DFT results

r2SCAN+U gives La16Ni8O33 in I-4 a log-log slope of magnetic moment versus volume of 0.11 and a bulk modulus of 130 GPa.